C14H20FNOS [P21]; HSE06; computed band gap 4.81 eV